DFT results

PbCa2CuSi2O8 in P-3m1, trigonal, using the BaCa2CuSi2O8 cell parameters / r²SCAN / average DOS within approximately ±0.4 eV of the Fermi level 0.183 states/eV per atom / spin polarisation near the Fermi level -100 % / maximum local spin moment 0.732 μB
Fe6C3N2 in R-3m, rhombohedral, using the Al6C3N2 cell parameters / GGA-PBEsol (remark: doubtful) / average DOS within approximately ±0.4 eV of the Fermi level 0.924 states/eV per atom / spin polarisation near the Fermi level -17.39 % / Hill shear modulus 40.77 GPa / isotropic Young's modulus in the Voigt–Reuss–Hill (VRH) scheme 99.98 GPa / stiffness matrix element C11 96.56 GPa / stiffness matrix element C12 24.24 GPa
Rh5Co in P4/mmm / WC / average DOS within approximately ±0.4 eV of the Fermi level 1.396 states/eV per atom / maximum local spin moment 1.555 μB
Ga2SbNAs2 in P3m1, trigonal / r²SCAN / average DOS within approximately ±0.4 eV of the Fermi level 0.270 states/eV per atom
Sn2Ta2SSe7 in P3m1, trigonal, +0.8% equibiaxial strain in (0001) / rev-vdW-DF2 / average DOS within approximately ±0.4 eV of the Fermi level 0.370 states/eV per atom / E_strained − E_unstrained 1.327 meV atom⁻¹ / avg. in-plane stress (+ = tension) 1.113 GPa
Y3Sc2SiTe5 in C2/m, monoclinic, -0.8% equibiaxial strain in (010) / GGA-PBEsol / average DOS within approximately ±0.4 eV of the Fermi level 0.282 states/eV per atom / E_strained − E_unstrained 1.594 meV atom⁻¹ / avg. in-plane stress (+ = tension) -1.173 GPa
Ta2NbC3 in Cmcm / AM05 / average DOS within approximately ±0.4 eV of the Fermi level 0.315 states/eV per atom
Mg4NiRhPt2Sb4 in I222 / r²SCAN / average DOS within approximately ±0.4 eV of the Fermi level 0.479 states/eV per atom
InB6N4As3 in Imm2 / LDA / average DOS within approximately ±0.4 eV of the Fermi level 0.062 states/eV per atom
PdCu4 in P4_2/m, tetragonal, -1.2% equibiaxial strain in (001) / GGA-PBEsol / average DOS within approximately ±0.4 eV of the Fermi level 0.331 states/eV per atom / E_strained − E_unstrained 1.951 meV atom⁻¹ / avg. in-plane stress (+ = tension) -1.883 GPa
RhCo3Ni2Pt6 in I4/mmm, tetragonal / PBEsol+SOC / average DOS within approximately ±0.4 eV of the Fermi level 1.345 states/eV per atom / maximum local spin moment 1.811 μB / magnitude of the largest atomic orbital magnetic moment 0.092 μB
Sn7C2Si5 in R3m, rhombohedral / r²SCAN / average DOS within approximately ±0.4 eV of the Fermi level 0.153 states/eV per atom
B6PN3Sb2 in P3m1 / rSCAN / average DOS within approximately ±0.4 eV of the Fermi level 0.189 states/eV per atom
HfTaNb2S8 in C2/m, monoclinic, +1% equibiaxial strain in (100) / r²SCAN / average DOS within approximately ±0.4 eV of the Fermi level 0.377 states/eV per atom
CoRh6Au in P4/mmm, tetragonal / HISS (remark: not the ground state) / average DOS within approximately ±0.4 eV of the Fermi level 0.739 states/eV per atom / spin polarisation near the Fermi level -4.25 % / maximum local spin moment 2.575 μB
CoPt4Ge3 in I4/mmm, on the lattice of CoPt4Cu3 / GGA-PBEsol / average DOS within approximately ±0.4 eV of the Fermi level 0.752 states/eV per atom / maximum local spin moment 0.963 μB
Ru3PtPdNi7 in Pmmm, orthorhombic / AM05 / average DOS within approximately ±0.4 eV of the Fermi level 1.760 states/eV per atom
HfCuSi in Pnma, orthorhombic / r²SCAN / average DOS within approximately ±0.4 eV of the Fermi level 0.388 states/eV per atom
Ta3VMn4Co8 in Pm-3m, cubic / AM05 / average DOS within approximately ±0.4 eV of the Fermi level 0.887 states/eV per atom / spin polarisation near the Fermi level 7.93 % / maximum local spin moment 3.254 μB
ZrMo2SnSe8 in P2/m, at 1 GPa / GFN1-xTB (tight binding) (remark: doubtful: it relaxed to a cell whose proportions differ from the given one's by over 8%) / average DOS within approximately ±0.4 eV of the Fermi level 0.542 states/eV per atom
La3Hg3Sb4 in I-43d, cubic / r²SCAN / average DOS within approximately ±0.4 eV of the Fermi level 0.530 states/eV per atom
Hf2CrSi2 in C2/m, monoclinic, ferromagnetic configuration / GGA-PBEsol / average DOS within approximately ±0.4 eV of the Fermi level 0.664 states/eV per atom / spin polarisation near the Fermi level 11.13 % / maximum local spin moment 0.749 μB
Ag3GeS4 in Pmn2_1, orthorhombic, uniaxial [001] strain of -1% / r²SCAN / average DOS within approximately ±0.4 eV of the Fermi level 0.602 states/eV per atom / E_strained − E_unstrained 0.416 meV atom⁻¹ / uniaxial tensile stress (negative in compression) -0.570 GPa
Au9InSn2 in P4/mmm / r²SCAN / average DOS within approximately ±0.4 eV of the Fermi level 0.330 states/eV per atom
Ba2Mg4Ni2ZnCd in P4mm / AM05 (remark: doubtful) / average DOS within approximately ±0.4 eV of the Fermi level 0.663 states/eV per atom
Hf9Ta2NbO3 in P-3m1, trigonal, uniaxial [0001] strain of -2.25% / GGA-PBEsol / average DOS within approximately ±0.4 eV of the Fermi level 0.677 states/eV per atom / E_strained − E_unstrained 7.418 meV atom⁻¹ / uniaxial tensile stress (negative in compression) -6.068 GPa
InSb (indium antimonide) in Cmcm, orthorhombic, -1% equibiaxial strain in (100) / HSE / average DOS within approximately ±0.4 eV of the Fermi level 0.320 states/eV per atom
Sc3P2Bi in P6_3/mmc, hexagonal / r²SCAN (remark: doubtful: the average over energy may be far from the value at the Fermi level itself, and can even change the other way) / average DOS within approximately ±0.4 eV of the Fermi level 0.362 states/eV per atom
Ta2WVTe8 in P3m1, trigonal, +0.8% equibiaxial strain in (0001) / r2SCAN+rVV10 (remark: doubtful: the cells may be in different spin or electronic states, so their differences needn't come from the stated change) / average DOS within approximately ±0.4 eV of the Fermi level 0.367 states/eV per atom / spin polarisation near the Fermi level 10.50 % / E_strained − E_unstrained -3.931 meV atom⁻¹
Ta5VCo10 in Immm, orthorhombic, +1.5% equibiaxial strain in (001) / r²SCAN (remark: doubtful: it relaxed to a cell whose proportions differ from the given one's by over 8%) / average DOS within approximately ±0.4 eV of the Fermi level 0.564 states/eV per atom / spin polarisation near the Fermi level 38.33 % / maximum local spin moment 1.679 μB / E_strained − E_unstrained 6.453 meV atom⁻¹ / avg. in-plane stress (+ = tension) 5.103 GPa
In4Ga2N3As3 in P3m1, trigonal / r²SCAN / average DOS within approximately ±0.4 eV of the Fermi level 0.120 states/eV per atom
CrWN2 in Cm / OFR2 / average DOS within approximately ±0.4 eV of the Fermi level 0.404 states/eV per atom / maximum local spin moment 2.564 μB